We ran DFT-r2SCAN on AlBPSb (space group P3m1) (+2% (0001) biaxial strain) and found that its ε⊥ (normal to the (0001) plane) is -0.517 %.

When MgHg3S2Te2 (space group R3m) (+2% biaxial strain in the (0001) plane) is calculated with DFT-r2SCAN, the ε⊥ (normal to the (0001) plane) is -1.641 %.

We ran DFT-r2SCAN on CsCdTlCl6 (space group P312) (+0.75% (0001) biaxial strain) and found that its ε⊥ (normal to the (0001) plane) is -1.019 %.

We ran r2SCAN+D3(BJ) on vanadium disulfide (space group R-3m) (-1.6% (0001) biaxial strain) and found that its ε⊥ (normal to the (0001) plane) is 1.347 %.

When hexagonal magnesium boron nitride (+0.75% (0001) biaxial strain) is calculated with DFT-HSE06, the ε⊥ (normal to the (0001) plane) is -0.353 %.

When BeZnS2 (space group R3m) (-0.8% (0001) biaxial strain) is calculated with DFT-r2SCAN, the ε⊥ (normal to the (0001) plane) is 0.405 %.

When LaNiAl4Ge2 (space group R-3m) (-2% (0001) biaxial strain) is calculated with DFT-r2SCAN, the ε⊥ (normal to the (0001) plane) is 1.120 %.

We ran DFT-r2SCAN on V2GaC (space group P6_3/mmc) (-1.5% (0001) biaxial strain) and found that its ε⊥ (normal to the (0001) plane) is 1.155 %.

We ran DFT-HSE06 on ZnCd4S2Se3 (space group R3m) (-1% (0001) biaxial strain) and found that its ε⊥ (normal to the (0001) plane) is 0.777 %.

When Zr2N2Te (space group P6_3/mmc) (+2% (0001) biaxial strain) is calculated with DFT-r2SCAN, the ε⊥ (normal to the (0001) plane) is -1.492 %.

When ordered CdS0.4Se0.6 (space group R3m) (-0.5% (0001) biaxial strain) is calculated with DFT-HSE06, the ε⊥ (normal to the (0001) plane) is 0.419 %.

When SnGe2C (space group R3m) (-1% (0001) biaxial strain) is calculated with DFT-r2SCAN, the ε⊥ (normal to the (0001) plane) is 0.322 %.

We ran DFT-r2SCAN on MgSc2GeO6 (space group P-3m1) (+0.8% (0001) biaxial strain) and found that its ε⊥ (normal to the (0001) plane) is -1.483 %.

When In2Ga3NAs4 (space group R3m) (+2% (0001) biaxial strain) is calculated with DFT-r2SCAN, the ε⊥ (normal to the (0001) plane) is -0.951 %.

When BaHfBi2 (space group R-3m) (+2% biaxial strain in the (0001) plane) is calculated with DFT-r2SCAN, the ε⊥ (normal to the (0001) plane) is -1.821 %.

We ran r2SCAN+D3(BJ) on rhombohedral indium monoselenide (-1% (0001) biaxial strain) and found that its ε⊥ (normal to the (0001) plane) is 0.764 %.

When PtIr2Cu3 (space group P-6m2) (+1.5% (0001) biaxial strain) is calculated with DFT-r2SCAN, the ε⊥ (normal to the (0001) plane) is -1.253 %.

We ran DFT-HSE06 on Pb6CdSTe6 (space group R3m) (-0.75% biaxial strain in the (0001) plane) and found that its ε⊥ (normal to the (0001) plane) is 0.770 %.

When HfZr2C3 (space group P3m1) (-1.6% biaxial strain in the (0001) plane) is calculated with DFT-HSE06, the ε⊥ (normal to the (0001) plane) is 1.455 %.

We ran r2SCAN+D3(BJ) on InGaSTe (space group P-3m1) (-1.5% (0001) biaxial strain) and found that its ε⊥ (normal to the (0001) plane) is 1.007 %.

We ran r2SCAN+rVV10 on GeBi4Te7 (space group P-3m1) (-1% (0001) biaxial strain) and found that its ε⊥ (normal to the (0001) plane) is 1.099 %.

We ran DFT-r2SCAN on calcia (space group P6_3/mmc) (+0.75% (0001) biaxial strain) and found that its ε⊥ (normal to the (0001) plane) is -0.140 %.

We ran DFT-r2SCAN on Cs3NaMoWO8 (space group P3m1) (-0.5% (0001) biaxial strain) and found that its ε⊥ (normal to the (0001) plane) is 0.128 %.

When YAgSeS (space group P3m1) (+1% biaxial strain in the (0001) plane) is calculated with DFT-r2SCAN, the ε⊥ (normal to the (0001) plane) is -0.940 %.